Computed values

TaAg$_{2}$In [F$\bar{4}$3m, No. 216] was studied in r²SCAN, where its atomic volume equals 18.4 Å^3/atom.